Simulation summary

Calculations on Ti4Bi3Sb [R3] with vdW-DF-C09 (remark: doubtful: it includes the strain energy of another functional's geometry) yield an energy of mixing ΔE_mix (reference states: TiBi and TiSb, both in space group P213) of 5.093 meV atom⁻¹.